DFT results

zincblende CGe by PET-OMat-S (machine-learned potential) → Debye temperature derived from elastic moduli 706.2 K